interstitial C atom close to the interface between SiO<sub>2</sub> and 4H-SiC(11-20), 0.9 Å into the amorphous SiO2 from interface 1, bonded to 1 C + 1 O at charge +2, bonded to 1 O at charge -2 by HSE06 (remark: one site in one model; the defect moves or rebonds away from this site; its depth differs with its charge) → net spin magnetic moment in charge state -1 1 μB, shortest bond length of the C atom, to O, charge state -1 1.176 Å, net atomic charge on the C atom from IAO population analysis, charge state -1 0.43 e, Hirshfeld spin on the main spin-bearing atom, C, q = -1 0.53 μB